The (001) surface of CsAlBr4 (Pnma) (5.1 Å film) was studied in PBE, where its E_vac − E_VBM equals 6.8 eV.
the Li3Bi (0001) surface (P63/mmc) (8.5 Å film) was studied in PBEsol, where its E_vac − E_VBM equals 3.1 eV. When Li3Bi (Fm-3m) is measured, the ionisation energy is 3.6 eV (photoemissive threshold).
Within PBE+D3, the Cd3ZnS2Se2 (11-20) surface (R3m) (10.3 Å film) is found to have an E_vac − E_VBM of 5.8 eV.
A freestanding sheet of Bi2Te2Se (R-3m) (3 layers) was studied in HSE06@PBE, where its E_vac − E_VBM equals 5.1 eV.
Within PBEsol+D3(BJ), the ordered Mg0.2Zn0.8S (11-20) surface (R3m) (5.7 Å film) is found to have an E_vac − E_VBM of 6.0 eV.
Within r²SCAN, the rutile GeO2 (001) surface (5.8 Å film) is found to have an E_vac − E_VBM of 8.5 eV.
Within HSE06@PBE, the HfGeTe4 (110) surface (Cmc21) (11.5 Å film) is found to have an E_vac − E_VBM of 5.0 eV.
A freestanding sheet of ordered W0.5Mo0.5Se2 (Pmmn) (1 layer) was studied in PBE+D3(BJ), where its E_vac − E_VBM equals 5.2 eV.
Within PBE, a (111) film of CdF2 (about 10 Å thick) is found to have an E_vac − E_VBM of 8.3 eV.
Within r2SCAN+rVV10, a freestanding sheet of PtAsF (P3m1) (2 layers) (remark: doubtful) is found to have an E_vac − E_VBM of 4.6 eV.
A freestanding sheet of Sb2SSeTe (Pm) (3 layers) was studied in PBEsol+D3(BJ) (remark: doubtful), where its E_vac − E_VBM equals 4.5 eV.
Within PBE, the (100) surface of In2GaAs3 (I-4m2) (4.2 Å film) is found to have an E_vac − E_VBM of 5.0 eV.